DFT results

At the HSE06 level, O-deficient site (V_O) with added H close to the a-ZrO2/a-Al2O3 interface (depth in a-ZrO2 = 5.4 Å, relative to interface 1) (remark: one site in one model; a metastable level; the passivant doesn't stay bonded at the defect; this method missed its lab check) shows a (+2/+1) charge transition level above the a-ZrO2 VBM of 2.21 eV.